Simulation summary

When the (10-10) face of gold (Au) (d_slab = 11.1 Å) is calculated with DFT (r2SCAN), the surface energy is 0.98 J/m2. In experiments on Au (fcc, Fm-3m), the mean surface energy is 1.4 J/m² (solid surface tension).